Simulation summary

## ScPdAgAl (F-43m)
DFT (r2SCAN) results
shear modulus: 32.6 GPa
Young's modulus: 89.9 GPa
Poisson ratio: 0.38
density: 7.09 g/cm³
hydrostatic bulk modulus: 122 GPa
universal anisotropy index: 0.73

## MgTaIr2 (I4/mmm)
DFT (r2SCAN) results
shear modulus: 123 GPa
Young's modulus: 315 GPa
Poisson ratio: 0.28
density: 15.9 g/cm³
hydrostatic bulk modulus: 241 GPa
universal anisotropy index: 0.23

## ordered VW$_{1.5}$Mo$_{1.5}$ (Immm)
DFT (r2SCAN) results
shear modulus: 116 GPa
Young's modulus: 305 GPa
Poisson ratio: 0.31
density: 12.9 g/cm³
hydrostatic bulk modulus: 271 GPa
universal anisotropy index: 0.24

## SrAu2Ga2Sn (P-3m1)
DFT (r2SCAN) results
shear modulus: 16.6 GPa
Young's modulus: 45.6 GPa
Poisson ratio: 0.37
density: 9.04 g/cm³
hydrostatic bulk modulus: 55.7 GPa
universal anisotropy index: 0.61

## NdMg (Pm-3m)
DFT (r2SCAN) results
shear modulus: 23.4 GPa
Young's modulus: 58.4 GPa
Poisson ratio: 0.25
density: 4.74 g/cm³
hydrostatic bulk modulus: 38.7 GPa
universal anisotropy index: 2.5

## Cu$_5$Au (Cmmm)
DFT (r2SCAN) results
shear modulus: 50.4 GPa
Young's modulus: 137 GPa
Poisson ratio: 0.36
density: 11.4 g/cm³
hydrostatic bulk modulus: 161 GPa
universal anisotropy index: 1.3

## HfMoP (P-62m)
DFT (r2SCAN) results
shear modulus: 128 GPa
Young's modulus: 321 GPa
Poisson ratio: 0.25
density: 10.8 g/cm³
hydrostatic bulk modulus: 216 GPa
universal anisotropy index: 0.06

## CaSbF$_5$ (P2$_1$/c)
DFT (r2SCAN) results
shear modulus: 15.2 GPa
Young's modulus: 39.1 GPa
Poisson ratio: 0.28
density: 4.20 g/cm³
hydrostatic bulk modulus: 10.3 GPa
universal anisotropy index: 26

## NaZr$_2$TiF$_{11}$ (C2/m)
r2SCAN+U results
shear modulus: 26.0 GPa
Young's modulus: 69.2 GPa
Poisson ratio: 0.33
density: 3.46 g/cm³
hydrostatic bulk modulus: 65.4 GPa
universal anisotropy index: 6.6

## Ti2Ni9Pt (P4/mmm)
DFT (r2SCAN) results
shear modulus: 90.7 GPa
Young's modulus: 239 GPa
Poisson ratio: 0.32
density: 9.83 g/cm³
hydrostatic bulk modulus: 216 GPa
universal anisotropy index: 1.1

## HfTi2NiIr2Al3 (Amm2)
DFT (r2SCAN) results
shear modulus: 94.1 GPa
Young's modulus: 240 GPa
Poisson ratio: 0.28
density: 9.63 g/cm³
hydrostatic bulk modulus: 180 GPa
universal anisotropy index: 0.12

## Tl4V2O7 (P-3m1)
DFT (r2SCAN) results
shear modulus: 14.3 GPa
Young's modulus: 38.0 GPa
Poisson ratio: 0.33
density: 7.21 g/cm³
hydrostatic bulk modulus: 36.6 GPa
universal anisotropy index: 0.56
measured: Tl4V2O7 (phase not stated): density 8.21 g/cm³ (292 K)